First-principles data

P grain-boundary diffusion in fcc Cu along the Σ5 (210)[001] symmetric tilt boundary / PBEsol (remark: the same calculation in r2SCAN missed its lab check) / Q = E$_f$ + E$_m$ along [001] (E$_f$ = 0 if no defect must form): 0.89 eV / Q = E$_f$ + E$_m$ along [1$\bar{2}$0] (E$_f$ = 0 if no defect must form): 1.39 eV / activation energy in the easiest direction minus the bulk value: -0.75 eV / segregation-corrected activation energy difference, Q$_{gb}$ + E$_{seg}$ − Q$_{bulk}$ (easiest direction): -1.60 eV